Computed values

DFT-r2SCAN gives an O atom (bonded to 2 In and 1 Ga; 3.69 Å from the defect) at an O vacancy with one H 2.4 Å away (charge -1; as H on metal; the missing O was bonded to 1 In, 1 Ga and 2 Zn; the metals nearest to the vacant site are In at 1.7 Å, In at 1.9 Å, Ga at 2.5 Å, In at 2.5 Å and In at 3.4 Å) in amorphous oxide with a metal composition of In:Ga:Zn = 3:2:1 (remark: such values missed their lab check; a learned potential made the glass; it may ionize in a larger cell; metals trap two of the electrons, and in HSE06 such forms are almost never as stable as charge +1) a nuclear quadrupole coupling constant C_Q of ¹⁷O of 3.41 MHz and a quadrupole asymmetry parameter η of 0.35.
DFT-r2SCAN gives an O atom (bonded to 2 In and 1 Ga; 3.44 Å from the defect) at interstitial H (charge +1; as a hydroxyl; nearest metals Ga at 2.5 Å, Ga at 2.6 Å, In at 2.8 Å, Ga at 2.8 Å and In at 2.9 Å) in amorphous In-Ga oxide (In:Ga = 1:5) (remark: such values missed their lab check; a learned potential made the glass) a nuclear quadrupole coupling constant C_Q of ¹⁷O of 5.68 MHz and a quadrupole asymmetry parameter η of 0.46.
LAK on r2SCAN geometries gives an O atom (bonded to 3 Ga; 2.92 Å from the defect) at interstitial H (charge -1; as H on metal; nearest metals Ga at 1.5 Å, Zn at 2.1 Å, Ga at 2.5 Å, Ga at 2.8 Å and Ga at 2.9 Å) in amorphous oxide of Ga and Zn in the atomic ratio 5:1 (remark: such values missed their lab check; a learned potential made the glass; usually not the lowest form at this charge) a nuclear quadrupole coupling constant C_Q of ¹⁷O of 4.75 MHz.